Simulation summary

According to HSE06 hybrid DFT, a sheet of MoSeS has a VBM depth below vacuum of 5.96 eV.